DFT results

Q: What does PBE+D3(BJ) give for a sheet of NbSe2Br2 in P-1 (2 layers)?
A: The mean distance to the nearest neighbour is 2.543 Å, the height between the outermost atoms is 10.99 Å and the mean spacing of the layers is 6.617 Å.

Q: What does PBEsol give for Zr substituting for Li in LiGa3 in Pm-3m (1 in 8)?
A: The density of states within about 0.4 eV of the Fermi level is 0.354 states/eV per atom.

Q: What does PBEsol give for orthorhombic osmium diboride(100) (film thickness 5.7 Å)?
A: The density of states within about 0.2 eV of the Fermi level is 0.338 states/eV per atom.

Task: estimate the PET-OMat-S (machine-learned potential) result for Pb4SnSe4Te in R3m (remark: without LO-TO splitting).
Answer: highest zone-center phonon 150 cm-1

Task: estimate the rVV10 result for a 2D sheet of CdI2-type magnesium chloride (2 monolayers).
Answer: electron affinity 2.5 eV

Q: What does PBEsol give for V_Mo[0] in W3Mo2Si10 in C2/m (30-atom supercell, elemental reference states)?
A: The formation energy is 3.7 eV.

Task: estimate the PET-OMAD-S (machine-learned potential) result for AuCuSn2(10-10) in P-3m1 (film thickness 14.7 Å).
Answer: surface energy 0.7 J/m2

Task: estimate the PBE+D3(BJ) result for SnGeS2Se2 in Pm.
Answer: lowest optical phonon at the zone centre (negative if imaginary) 73.40 cm⁻¹

Task: estimate the PBE result for the (10-10) surface of wurtzite HgTe in P63mc (12.0 Å film).
Answer: surface energy 0.1 J/m2

Q: What does PET-OMat-S (machine-learned potential) give for MgHgZn2S4 in P3m1?
A: The shear modulus (Hill average) is 23.13 GPa, the Young's modulus (Hill average) is 61.37 GPa, the elastic constant C11 is 88.40 GPa, the elastic constant C12 is 43.54 GPa, the elastic constant C13 is 39.00 GPa and the elastic constant C33 is 112.2 GPa.

Task: estimate the PET-MAD-S 1.6 (machine-learned potential) result for Sb_Si in B20 nickel monosilicide in P2_13 (on 1 of 16 sublattice sites).
Answer: substitution energy 2.1 eV

Q: What does r2SCAN+D4 give for a 2D sheet of In3GaSe4 in Pm (2 monolayers) (remark: doubtful)?
A: The electron affinity is 4.5 eV.